We ran r2SCAN meta-GGA on Bi-containing Si(001) in equilibrium with a reservoir of Br at Δμ = −0.52 eV and found that its surface energy σ is 0.857 J/m2, its chemical potential for surface clearing is -1.07 eV, its avg. surface stress is 0.0473 N/m, its distance in Δμ to the closest phase boundary is 0.54 eV and its energy of the segregated relative to the unsegregated state is -2.36 eV.